First-principles data

* VMnS4 (space group P-1): r2SCAN+rVV10 magnetization M 0.7 Bohr magnetons per atom
* lanthanum vanadite, (100)-oriented film, about 8 Å thick, with S for the outermost O: r²SCAN magnetization M 0.4 Bohr magnetons per atom
* monoclinic Na5 O4 Ru1 (space group C2/m): PBEsol magnetization M 0.3 Bohr magnetons per atom
* orthorhombic In1 Ni5 (100) (space group Cmmm), 7.3 Å film: GAM magnetization M 0.4 Bohr magnetons per atom
* tetragonal Sb1 Si1 V1 (100) (space group P4/nmm), 7.0 Å film: r²SCAN magnetization M 0.3 Bohr magnetons per atom
* tetragonal Al6 Co2 Pt2 Rh1 Ru1 (space group I4mm): WC magnetization M 0.1 Bohr magnetons per atom
* trigonal Co3 Ni1 Rh2 (11-20) (space group P3m1), 3.9 Å film: HSE06 magnetization M 1.6 Bohr magnetons per atom
* CoPtCu2 (space group P4mm), (110) surface, 7.5 Å film: HISS magnetization M 0.6 Bohr magnetons per atom
* BaCuF6 (space group R-3m): HSE06 magnetization M 0.1 Bohr magnetons per atom
* tetragonal Al2 Mn1 Pd1 (110) (space group P4/mmm), 8.0 Å film: LDA magnetization M 0.6 Bohr magnetons per atom
* FrMnBr3 (space group P63/mmc), (10-10) surface, 19.8 Å film: r2SCAN+rVV10 (remark: not the ground state) magnetization M 1.0 Bohr magnetons per atom
* rhombohedral Ni4 Zn1 (10-11) (space group R-3m), 4.3 Å film: PBEsol+SOC magnetization M 0.4 Bohr magnetons per atom
* orthorhombic copper(II) stannate (space group Pmma): HSE06+D3(BJ) magnetization M 0.2 Bohr magnetons per atom
* monoclinic Ca2 Cr3 O8 (110) (space group C2/m), 15.3 Å film: PBEsol magnetization M 0.5 Bohr magnetons per atom
* tetragonal Co1 Ti2 (101) (space group I4/mmm), 11.3 Å film: BLYP magnetization M 0.0 Bohr magnetons per atom
* NaFeGe2O6 pyroxene (001), 5.3 Å film: MS1 (remark: not the ground state) magnetization M 0.5 Bohr magnetons per atom